Simulation summary

compound & symmetry & theory & Fermi-level density of states [per eV per atom] \\
\hline
orthorhombic ordered V$_7$W$_{0.5}$Mo$_{0.5}$ & #65 & DFT (r2SCAN) & 1.17 \\
tetragonal CaMg$_8$Ga$_4$ & #139 & DFT (r2SCAN) & 0.34 \\
orthorhombic La$_3$Ni$_2$Ge$_3$ & #63 & DFT (r2SCAN) & 0.46 \\
tetragonal Hf$_2$PtAu$_3$ & #99 & DFT (r2SCAN) & 0.23 \\
orthorhombic YbRhGe & #62 & DFT (r2SCAN) & 1.06 \\
orthorhombic Gd$_3$Sn$_7$ & #65 & DFT (r2SCAN) & 0.40 \\
monoclinic Ca$_3$Zn$_2$Si$_4$ & #12 & DFT (r2SCAN) & 0.23 \\
LaCuAl2Si & I4mm & DFT (r2SCAN) & 0.28 \\
tetragonal CaRh$_4$Ge$_6$ & #121 & DFT (r2SCAN) & 0.17 \\
tetragonal CoZnGe & #131 & DFT (r2SCAN) & 0.53 \\
orthorhombic Ca$_2$CuSi & #38 & DFT (r2SCAN) & 0.47 \\
tetragonal CaY$_4$Au$_5$ & #123 & DFT (r2SCAN) & 0.55 \\
Na5Ce3Se8 & R-3m & r²SCAN+rVV10 & 0.92 \\
monoclinic Zr$_2$TiNi$_3$PdAs$_4$ & #6 & DFT (r2SCAN) & 0.17 \\
tetragonal Ti$_2$Ir$_5$AlB$_2$ & #127 & DFT (r2SCAN) & 0.41 \\
rhombohedral FePd$_{12}$Cu$_6$ & #148 & DFT (r2SCAN) & 0.59 \\